When Zr on Sc's site in LiScO2 in I41/amd is calculated with r²SCAN with HSE06 band edges (remark: further charges may be stable), the zero phonon line (hole capture at charge 0) is 5.11 eV, the relaxation energy (hole capture at charge 0) is 1.14 eV, the mean phonon energy (hole capture at charge 0) is 67 meV, the lower bound on the Huang Rhys factor (hole capture at charge 0) is 17.0, the classical barrier to nonradiative capture (hole capture at charge 0) is 3.44 eV and the emission peak if radiative (hole capture at charge 0) is 3.96 eV.
We ran r²SCAN with HSE06 band edges on Si vacancy in BaBe2Si2O7 in Pmn21 (in the growth that favours it most) (remark: further charges may be stable) and found that its formation energy with Fermi level at valence band top (charge -4) is 20.57 eV.